{"compound": "Hf4TiSnS12", "space_group": "P-1, No. 2", "method": "rev-vdW-DF2", "formation energy per atom [eV per atom]": -1.45}
{"compound": "CdAlGaTe4", "space_group": "I-4, No. 82", "method": "PET-OMAD-S (machine-learned potential)", "formation energy per atom [eV per atom]": -0.36}